First-principles data

At the SevenNet-0 (machine-learned potential) level, cubic nickelic oxide (Ni$_2$O$_3$) (No. 206) shows a bulk modulus of 113 GPa.